{"formula": "In4AlP2N3", "sg": "Imm2", "xc": "HSE06", "remark": "doubtful: it includes the strain energy of another functional's geometry", "formation energy [eV per atom]": -0.11}
{"formula": "NiCuV", "sg": "P-6m2", "xc": "optB86b-vdW", "formation energy [eV per atom]": 0.04}
{"formula": "ScAlN2", "sg": "Cmmm", "xc": "PBEsol", "formation energy [eV per atom]": -1.60}
{"formula": "HfLi2K2Se4", "sg": "C2/m", "xc": "PBEsol", "formation energy [eV per atom]": -1.31}
{"formula": "HIrSSe", "sg": "R3m", "xc": "r2SCAN", "formation energy [eV per atom]": -0.34}
{"formula": "LaI3", "sg": "Cmcm", "xc": "vdW-DF3-opt2", "formation energy [eV per atom]": -1.92, "observed": "formation enthalpy -160 kcal/mol (298 K)"}
{"formula": "Ag3Pd", "sg": "P6_3/mmc", "xc": "LAK", "remark": "doubtful: it includes the strain energy of another functional's geometry", "formation energy [eV per atom]": -0.02}
{"formula": "Au5Sc", "sg": "F-43m", "xc": "PBEsol", "formation energy [eV per atom]": -0.29}
{"formula": "InRb2CsBr3Cl", "sg": "Pm", "xc": "LDA", "formation energy [eV per atom]": -1.96}
{"formula": "Cu2In2SSe3", "sg": "C2", "xc": "LDA", "formation energy [eV per atom]": -0.45}
{"formula": "Ir2LaSrP2", "sg": "P-3m1", "xc": "PBEsol+SOC", "remark": "doubtful: it includes the strain energy of another functional's geometry", "formation energy [eV per atom]": -1.00}
{"formula": "Mo2TaC", "sg": "P6_3/mmc", "xc": "SCAN", "remark": "doubtful: it includes the strain energy of another functional's geometry", "formation energy [eV per atom]": 0.01}
{"formula": "B5N2Sb2As", "sg": "Cm", "xc": "HSE06", "formation energy [eV per atom]": 0.38}
{"formula": "Hg5MgS3Se3", "sg": "P3m1", "xc": "MS2", "remark": "doubtful: it includes the strain energy of another functional's geometry", "formation energy [eV per atom]": -0.36}
{"formula": "Al2Ga2P3Sb", "sg": "Cmm2", "xc": "LDA", "formation energy [eV per atom]": -0.38}
{"formula": "Zn4BeSe5", "sg": "R3m", "xc": "r2SCAN", "formation energy [eV per atom]": -0.84}